First-principles data

| formula | symmetry | case | method | remark | result |
|---|---|---|---|---|---|
| Cs5AuSOSe | No. 99 | - | DFT (PBEsol) | - | formation energy -0.98 eV/atom |
| monoclinic ZnSr$_2$BaTe$_4$ | P2/m, No. 10 | - | rMS-RPBEl | - | average volume per atom 38.3 Å^3/atom |
| rhombohedral WZn$_2$CaO$_6$ | R3, No. 146 | - | DFT (PBEsol) | - | Θ$_D$ (elastic) 447.5 K |
| ScAlN2 | R3m | at 3 GPa | DFT (PBEsol) | without LO-TO splitting | highest-frequency Γ mode without LO–TO splitting 703 cm-1 |
| Pb2CdSnS4 | R-3m | on the lattice of Pb2CdSnSe4 | PET-OMat-S (machine-learned potential) | - | lowest zone-centre optic mode frequency (negative when imaginary) -88.48 cm-1 |
| orthorhombic Mo$_2$NbC$_2$N | Amm2, No. 38 | - | r2SCAN meta-GGA | - | electronic density of states near the Fermi level (within about 0.2 eV) 0.177 states/eV per atom; Voigt–Reuss–Hill shear modulus 236.4 GPa; VRH-averaged elastic modulus E 578.1 GPa; ν$_{VRH}$ 0.223; polycrystalline longitudinal elastic wave velocity v$_l$ 8.845 km/s; polycrystalline transverse sound velocity 5.282 km/s |
| orthorhombic Si$_2$CN$_4$ | Aea2, No. 41 | uniaxial strain ε = +1.2% along [100] | GFN1-xTB (tight binding) | - | ΔE vs. the undeformed cell 0.775 meV per atom; uniaxial tensile stress (negative in compression) 1.454 GPa |
| trigonal AlIn$_5$As$_6$ | P3m1, No. 156 | - | r2SCAN meta-GGA | - | average volume per atom 27.5 Å^3/atom |
| LiS | P-6m2 | - | HSE06 hybrid DFT | - | calculated E$_{gap}$ 1.13 eV |
| tetragonal WCdBa$_2$O$_6$ | I4/m, No. 87 | at 4 GPa | HSE06 hybrid DFT | - | volumetric strain -2.818 % |
| rhombohedral BiY$_2$KO$_6$ | R3, No. 146 | at 8 GPa | r2SCAN meta-GGA | - | static relative permittivity 10.5 |
| tetragonal MgSrSF$_2$ | P4mm, No. 99 | - | DFT-LDA | - | calculated minimum direct energy gap 3.026 eV |